Computed values

GLLB-SC run on tetragonal barium dioxide (space group No. 139) finished: calculated lowest direct bandgap = 5.365 eV
PBEsol run on Nb3V2Tl (space group No. 65) finished: atomic volume = 16.8 Å³/atom
N12 run on (110) Ni2Zr2Ge3 surface (space group No. 63), d_slab = 7.6 Å finished: electronic DOS in a window of about ±0.2 eV centered on the Fermi energy = 0.711 states/eV per atom
PBEsol run on K2PtIBr3 (space group Amm2) (remark: doubtful) finished: average electronic part of the relative permittivity = 3.335, n_avg (long-wavelength limit, mean over directions) = 1.826